r2SCAN meta-GGA run on GaPtBa in P-6m2 finished: calculated energy band gap = 0.00 eV
DFT (PBEsol) run on Ga2BaSi4Te12 in I422 finished: magnetic moment per atom = 0.00 Bohr magnetons per atom
r2SCAN meta-GGA run on Li2CuPSe4 in I-4 finished: optical dielectric constant calculated with r2SCAN = 6.37
DFT (PBEsol) run on Bi2Pt3Sb(110) surface in Cmcm finished: work function = 4.49 eV
r2SCAN meta-GGA run on Au4Ta3 in I4/mmm finished: bulk modulus B0 = 198 GPa
r2SCAN meta-GGA run on ZrU2O4Cl8 in P-1 finished: density ρ = 3.89 g/cm³, ΔE vs. competing phases = 53 meV/atom, cohesive energy (E_coh) = 4.96 eV atom⁻¹
HSE06 hybrid DFT run on LiSi4Te in P-3m1 finished: calculated smallest direct gap = 0.40 eV
r2SCAN+U run on FeTi6GeO16 in Pmmn finished: shear modulus μ = 112 GPa, E-modulus = 287 GPa
r2SCAN meta-GGA run on GdHf16TaC9N36 in P3m1 finished: average volume per atom = 12.4 Å^3/atom
r2SCAN meta-GGA run on BeCu7Ge in Cm finished: bulk modulus B0 = 152 GPa
r2SCAN meta-GGA run on AlCd in P6_3/mmc finished: E_f = 0.07 eV atom⁻¹
r2SCAN meta-GGA run on In2PtPd in P-3m1 finished: shear modulus μ = 24 GPa, E-modulus = 68 GPa
r2SCAN, against HSE06's band edges run on Nb2BaO4 in P2_12_12_1, H interstitial defect (H_i) finished: formation energy of H_i⁺ at the VBM = 1.66 eV
r2SCAN+rVV10 run on KYZnTe3 in Cmcm, (011) surface finished: specific surface energy = 0.42 J/m^2
r2SCAN+rVV10 run on SrAs3 in C2/m finished: bulk modulus B0 = 45 GPa
r2SCAN meta-GGA run on LiRh2O4 in Fd-3m finished: maximum magnetic moment on an individual atom = 0.28 Bohr magnetons, magnetic polarization J = 0.15 T, magnitude of the spin polarisation of the Fermi-level density of states = 96 %, FM stabilisation energy against the most favourable competing order = 11 meV per magnetic atom